{"formula": "hcp cobalt metal", "sg": "P6₃/mmc, no. 194", "case": "(10-10)-oriented surface, 10.8 Å film", "expt.": "Co (P63/mmc): work function = 5 eV (approximate mid-value of reported values)", "xc": "PBE", "work function [eV]": 4.71}
{"formula": "AlB₂N₃", "sg": "Cm, no. 8", "xc": "PET-MAD-S 1.6 (machine-learned potential)", "volume [Å³/atom]": 8.9}
{"formula": "Hf₂Au", "sg": "I4/mmm, no. 139", "case": "(001)-oriented surface, 11.5 Å film", "xc": "r2SCAN", "density of states within about 0.2 eV of the Fermi level [states/eV per atom]": 1.370}
{"formula": "Nb₂VSi₆", "sg": "C222, no. 21", "xc": "PET-OMat-S (machine-learned potential)", "volume [Å³/atom]": 14.2}